DFT results

At the PBEsol level, Al3 N4 Sc1 [Amm2] (pressurized to 2 GPa) shows an average volume per atom of 11.3 Å³ per atom.
At the PBEsol level, C3 Cr1 Nb1 V1 [C2] shows an average volume per atom of 9.5 Å³ per atom.
According to mBEEF, Mg2Cd3S2Te3 [Imm2] has an average volume per atom of 30.4 Å³ per atom.
At the PET-MAD-S 1.6 (machine-learned potential) level, Al1 Ga2 N2 P1 [Imm2] (ε_biax = +1.6% in the (001) plane) shows an average volume per atom of 13.9 Å³ per atom.